DFT results

Cd(0001)/Nb-terminated NbB2(0001) stack; r²SCAN+rVV10; W_ad (capped at 2γ_metal) 1.04 J/m²
Zn(0001)/Al-terminated Ti2AlC(0001) stack; r²SCAN+rVV10; W_ad (capped at 2γ_metal) 1.28 J/m²
Zn(0001) on TaN-ended Ta2N(−12−11) (ε-Fe2N structure); r²SCAN+rVV10; W_ad (capped at 2γ_metal) 1.41 J/m²
Sb(0001)/B-terminated ScB2(11−21) stack; r²SCAN+rVV10; W_ad (capped at 2γ_metal) 0.70 J/m²
Sb(0001) on TiSi2(001) (C54 structure); r²SCAN+rVV10; W_ad (capped at 2γ_metal) 0.47 J/m²
Bi(0001) on Hf-ended HfB2(0001) (aluminium diboride structure); r²SCAN+rVV10; W_ad (capped at 2γ_metal) 0.46 J/m²; θ_c 0 degrees
Zn(0001)/C49-type TiSi2(010) stack; r²SCAN+rVV10; W_ad (capped at 2γ_metal) 1.37 J/m²
Sr(111)/Hf-terminated HfB2(0001) stack; r²SCAN+rVV10; W_ad (capped at 2γ_metal) 0.97 J/m²
Au(111) on W2B(101) (CuAl2 structure); r²SCAN+rVV10; W_ad (capped at 2γ_metal) 2.08 J/m²
Sb(0001) on VB(111) (CrB structure); r²SCAN+rVV10; W_ad (capped at 2γ_metal) 0.45 J/m²